Formula, System, Functional, Remark, in-plane surface stress τ in the direction of the 5.08 Å cell vector (positive in tension) [N/m], Surface stress component perpendicular to the 5.08 Å axis (positive in tension) [N/m], abs. shear surface stress (along the 5.08 Å cell axis) [N/m]
"t-ZrO2 (112) slab in vacuum (P42/nmc, 8 cation layers)", "Miller indices based on a 3.6 × 3.6 × 5.2 Å unit cell, replacement of 3 O with 2 N, 1 such per 37 Å² cell on each surface", r2SCAN+rVV10, not checked against measurements; it may have no barrier to the lower form; only metastable, -3.71, 4.23, 0.34